Calculations on an O atom (bonded to 2 Ga and 1 Zn; 2.55 Å from the defect) at an O vacancy (charge +2; the missing O was bonded to 2 Ga and 1 Zn; nearest metals Ga at 2.1 Å, Zn at 2.1 Å, Ga at 2.5 Å, Zn at 2.8 Å and Ga at 3.1 Å) in amorphous gallium zinc oxide with an atomic Ga:Zn ratio of 2:1 with r2SCAN meta-GGA (remark: not checked against measurements; a learned potential made the glass; includes a lasting rearrangement of the glass; without the cell's charged background, about 0.2 eV higher per unit of positive charge; with the core hole its sign may differ) yield an initial-state O 1s binding-energy shift (relative to its element's mean in the defect-free film) of 0.26 eV and an initial-state O 1s binding-energy shift (relative to the same atom without the defect) of 0.36 eV. With ωB97M-V//ωB97X-D3(BJ), we obtain for the gas-phase dissociation Pd(OH)(dmap)⁺ → Pd(OH) + dmap⁺ (rearranged) (dmap: 1-dimethylamino-2-propoxo) (remark: not checked against measurements; the ion is at best metastable) a dissociation energy at 0 K of -0.37 eV. Calculations on the reaction Mo(N(CH3)2)4* + H* → Mo(N(CH3)2)3* + HN(CH3)2* on Si-terminated tetragonal MoSi2(112) with r2SCAN+rVV10//rev-vdW-DF2 (remark: this method puts whole depositions too far uphill) yield a reaction energy (each species adsorbed separately) of -2.24 eV. Calculations on inward migration of atomic boron at the (110) surface of niobium (1.6 B atoms/nm², from its most stable site up to 2.15 Å deep to that 2.15 to 4.3 Å deep) with RPBE + harmonic transition-state theory on rescaled rev-vdW-DF2 geometries and vibrations (remark: not checked against measurements) yield a log10 of the rate constant in s⁻¹ (200 °C) of -1.2, a log10 of the rate constant in s⁻¹ (300 °C) of 1.3 and a log10 of the rate constant in s⁻¹ (400 °C) of 3.0. Calculations on F occupying an interstitial site under the Ni-terminated (100) surface of delta-Ni2Si (axes b < a < c, the most weakly bound atom of an adsorbed layer of 5.7 F atoms/nm² (3 per cell), with the others left on the surface, most stable site up to 2.15 Å deep) with rev-vdW-DF2 (remark: this method missed its lab check on pure metals) yield an energy relative to F on the surface of 2.89 eV. Calculations on the protolytic ligand substitution of TaI5(g) with HN(CH3)2(g) that produces Ta(N(CH3)2)I4(g) and releases HI(g) with ωB97M-V//ωB97X-D3(BJ) (remark: this method missed its lab check on activation energies; part of the path wasn't followed, so the barrier may be higher) yield a transition-state enthalpy at 298 K (relative to the separated reactants, singlet path, step 1 of 2) of 14.8 kJ/mol. With ωB97M-V//ωB97X-D3(BJ), we obtain for the gas-phase dissociation MgCpCl → MgCl + Cp (remark: not checked against measurements) a bond dissociation energy at 0 K of 3.64 eV. Calculations on the aluminum–oxygen complex (Al_Ga–O_i) in ZnGaInO4 (space group P2/m) (with its cations ordered, net spin 1 μB at charge -1 and 0 μB at charge -2, in a metastable form at charge -2) with r2SCAN meta-GGA (remark: one charge is never the lowest (negative U); the pair isn't bound at some charges; such values missed their lab check) yield a relaxation energy (charge -1, from the geometry of charge -2) of 0.95 eV and a relaxation energy (charge -2, from the geometry of charge -1) of 1.56 eV. With HSE06-D3(BJ)//r2SCAN+rVV10, we obtain for the reaction O-H* + O-Ti(C5H5)(NMe2)2* → (O)2Ti(C5H5)(NMe2)* + HNMe2 (later ligand exchange; following O-H* + TiCp(NMe2)3 → O-Ti(C5H5)(NMe2)2* + HNMe2; the grafted Ti is bonded to one O of the surface) on non-crystalline SiO2 bearing 4.1 surface OH groups per nm² (1.45 nm² cell) (remark: one patch of a glass that a learned potential made) a calculated gap of the thin slab with its surface states (before the step) of 4.05 eV, a highest occupied level of the slab (before the step, relative to vacuum) of -5.74 eV, a lowest unoccupied level of the slab (before the step, relative to vacuum) of -1.69 eV, a calculated gap of the thin slab with its surface states (after the step, with any gaseous product gone) of 4.49 eV, a highest occupied level of the slab (after the step, with any gaseous product gone, relative to vacuum) of -6.19 eV and a lowest unoccupied level of the slab (after the step, with any gaseous product gone, relative to vacuum) of -1.70 eV. Calculations on the reaction HfCp2Cl2* + SiI3* → HfCp2Cl* + SiClI3* on Si-terminated HfSi(210) (axes b < c < a) with harmonic transition-state theory on optB88-vdW//rev-vdW-DF2 (remark: the same calculation in rev-vdW-DF2 missed its lab check on barriers; an adsorbate has partly split; a pose with a barely broken bond is lower; only an estimate, as no saddle converged) yield a log10 of the backward rate constant in s⁻¹ (300 °C, per site at unit coverages) of 6.0. Calculations on a GaSe-type Ga2SSe homobilayer with S-terminated inner faces, Se-terminated outer faces and Ga pairs mid-layer, sliding from the AbbA BccB to the AbbA CaaC stacking (sites lettered from the bottom, anions in capitals) with rev-vdW-DF2 (remark: not checked against measurements; sensitive to the choice of valence shells) yield an interlayer binding energy of 15.51 meV/Å², a sliding barrier of 15.42 meV per unit cell, a sliding barrier per area of 1.306 meV/Å² and a peak interlayer shear stress of 309 MPa. With harmonic transition-state theory on rev-vdW-DF2, we obtain for the reaction Mo(NH3)P(PF3)* → Mo(NH3)P* + PF3* on Mo/N-terminated β-Mo2N(001) (remark: this method missed its lab check on barriers; only an estimate, as no saddle converged; further bonds break past the saddle) a log10 of the forward rate constant in s⁻¹ (200 °C) of 11.0, a log10 of the forward rate constant in s⁻¹ (300 °C) of 11.3, a log10 of the forward rate constant in s⁻¹ (400 °C) of 11.5 and a log10 of the backward rate constant in s⁻¹ (300 °C, per site at unit coverages) of 12.3. With r2SCAN+rVV10, we obtain for polar orthorhombic (Pca21) ZrO2 with Eu on 12.5% of the cation sites and compensating vacancies on 3.12% of the O sites (stress-free, one quasi-random Zr28Eu4O62 cell, single domain, axis 1 the long one and 3 along the polarization as counted from fluorite) (remark: a more distorted form of the stress-free polar phase is lower) a clamped-ion elastic constant C33 of 411 GPa. Calculations on the gas-phase reaction WOF4 + H2O2 → WO(OOH)F3 + HF with transition-state theory with Eckart tunneling on ωB97M-V//ωB97X-D3(BJ) (remark: this method missed its lab check on rates) yield a log10 of the rate constant in cm³ molecule⁻¹ s⁻¹ (100 °C, high-pressure limit) of -18.2, a log10 of the rate constant in cm³ molecule⁻¹ s⁻¹ (200 °C, high-pressure limit) of -17.3, a log10 of the rate constant in cm³ molecule⁻¹ s⁻¹ (300 °C, high-pressure limit) of -16.7 and a log10 of the rate constant in cm³ molecule⁻¹ s⁻¹ (400 °C, high-pressure limit) of -16.2. Calculations on substitutional Mg at a top-layer Si site of the Si-terminated ZrSi2(021) surface (axes c < a < b) with BEEF-vdW on rescaled rev-vdW-DF2 geometries (remark: the same calculation in rev-vdW-DF2 missed its lab check on pure metals; metastable, as the impurity lies lower away from the site) yield a substitution energy (Mg taken from solid Mg, Si returned to solid Si) of 0.47 eV and a segregation energy (from the like site 5.6 Å deep, negative if this site is favored) of -0.99 eV. With HSE06 hybrid DFT, we obtain for the lithium–zirconium complex (LiGa–ZrGa) in beta-Ga2O3 (in its lowest form at each charge) (remark: the supercell may bias an open shell's anisotropy; not checked against measurements) a lowest principal value of the elastic dipole (positive if it expands the crystal) (charge 0) of 5.7 eV, a middle principal value of the elastic dipole (positive if it expands the crystal) (charge 0) of 11.1 eV and a highest principal value of the elastic dipole (positive if it expands the crystal) (charge 0) of 11.8 eV.